DFT results

## pristine W(110), reaction C4H7O* → C3H7* + CO* at a full inhibitor layer of butanoic acid (bound by nPrCOOH → C4H7O* + O* + ½ H2; 4.0 per nm²), lateral cell area: 1.48 nm²
transition-state theory on rev-vdW-DF2//r2SCAN+rVV10 results
remark: r2SCAN+rVV10 missed its lab check on layers' densities and losses
Arrhenius activation energy of the forward reaction (250 °C): 1.73 eV
log10 of the rate constant of the forward reaction in s⁻¹ (250 °C): -3.5
log10 of the forward rate per site in s⁻¹, ignoring the reverse reaction (250 °C): -3.5

## a-Si3N4 surface bearing 4.3 NH2 groups and 4.3 NH groups per nm², reaction C2H5S2* → C2H4S + S* + H* at a full inhibitor layer of 1,2-ethanedithiol (bound by ethanedithiol + NH2* → C2H5S2* + NH3; 3.4 per nm²), lateral cell area: 1.16 nm²
transition-state theory on HSE06-D3(BJ)//r2SCAN+rVV10 results
remark: r2SCAN+rVV10 missed its lab check on layers' densities and losses; its edge-sharing tetrahedra may be unusually reactive; one patch of a glass that a learned potential made; other bonds change too; the reference surface relaxed to a lower form; the slab has a lower form
Arrhenius activation energy of the forward reaction (250 °C): 2.19 eV
log10 of the rate constant of the forward reaction in s⁻¹ (250 °C): -8.7
log10 of the reverse rate constant in s⁻¹ (250 °C): -1.1
Arrhenius activation energy of desorption of the gaseous product (250 °C): 0.55 eV
log10 of the rate constant of desorption of the gaseous product in s⁻¹ (250 °C): 10.3

## amorphous Al2O3 with 7.2 OH/nm², reaction C3H7O* + H* → iPrOH at a full inhibitor layer of isopropanol (bound by iPrOH + OH* → C3H7O* + H2O; 3.6 per nm²), lateral cell area: 1.11 nm²
transition-state theory on HSE06-D3(BJ)//r2SCAN+rVV10 results
remark: r2SCAN+rVV10 missed its lab check on layers' densities and losses; one patch of a glass that a learned potential made; the slab has a lower form
Arrhenius activation energy of the forward reaction (250 °C): 0.77 eV
log10 of the rate constant of the forward reaction in s⁻¹ (250 °C): 5.2
log10 of the reverse rate constant in s⁻¹ (250 °C): 9.2
Arrhenius activation energy of desorption of the gaseous product (250 °C): 0.76 eV
log10 of the rate constant of desorption of the gaseous product in s⁻¹ (250 °C): 10.3

## amorphous HfO2 with 6.7 OH per nm², reaction CH3O3S* + H* → MeSO3H at a full inhibitor layer of methanesulfonic acid (bound by MeSO3H + OH* → CH3SO3* + H2O; 4.2 per nm²), 1.19 nm² cell
transition-state theory on optB88-vdW//r2SCAN+rVV10 results
remark: r2SCAN+rVV10 missed its lab check on layers' densities and losses; a higher saddle may lie on the way; one patch of a glass that a learned potential made
Arrhenius activation energy of the forward reaction (250 °C): 1.14 eV
log10 of the rate constant of the forward reaction in s⁻¹ (250 °C): 3.1

## amorphous SiO2 with 4.1 OH/nm², reaction C2H6ClOSi* + H* → C2H7ClOSi at a full inhibitor layer of dichlorodimethylsilane (bound by SiMe2Cl2 + H* → SiC2H6Cl* + HCl; 2.8 per nm²), lateral cell area: 1.45 nm²
transition-state theory on r2SCAN+rVV10 results
remark: this method missed its lab check on layers' densities and losses; one patch of a glass that a learned potential made; the slab has a lower form
Arrhenius activation energy of the forward reaction (250 °C): 1.88 eV
log10 of the prefactor of the forward reaction in s⁻¹ (250 °C): 12.5
log10 of the rate constant of the forward reaction in s⁻¹ (250 °C): -5.6
log10 of the reverse rate constant in s⁻¹ (250 °C): 11.5
Arrhenius activation energy of desorption of the gaseous product (250 °C): 0.52 eV
log10 of the prefactor of desorption of the gaseous product in s⁻¹ (250 °C): 17.5

## hydroxylated m-ZrO2(-111) slab carrying 4.5 bridging OH per nm², reaction C6H6N* + H* → aniline at a full inhibitor layer of aniline (bound by aniline + OH* → C6H6N* + H2O; 2.3 per nm²), lateral cell area: 1.33 nm²
transition-state theory on r2SCAN+rVV10 results
remark: this method missed its lab check on layers' densities and losses
Arrhenius activation energy of the forward reaction (250 °C): 0.23 eV
log10 of the prefactor of the forward reaction in s⁻¹ (250 °C): 12.7
log10 of the rate constant of the forward reaction in s⁻¹ (250 °C): 10.5
log10 of the reverse rate constant in s⁻¹ (250 °C): 10.2
Arrhenius activation energy of desorption of the gaseous product (250 °C): 1.61 eV
log10 of the prefactor of desorption of the gaseous product in s⁻¹ (250 °C): 18.1

## pristine Ru(0001), reaction C2H3O2* → CH3* + CO2 at a full inhibitor layer of acetic acid (bound by AcOH → C2H3O2* + ½ H2; 7.6 per nm²), lateral cell area: 1.57 nm²
transition-state theory on optB88-vdW//r2SCAN+rVV10 results
remark: r2SCAN+rVV10 missed its lab check on layers' densities and losses; other bonds change too; with estimated vibrations
Arrhenius activation energy of the forward reaction (250 °C): 3.18 eV
log10 of the rate constant of the forward reaction in s⁻¹ (250 °C): -17.6
log10 of the reverse rate constant in s⁻¹ (250 °C): 11.8